Simulation summary

Q: What does SevenNet-l3i5 (machine-learned potential) give for Ca2TaSnO6 (P4/mmm)?
A: The E_form is -2.39 eV per atom.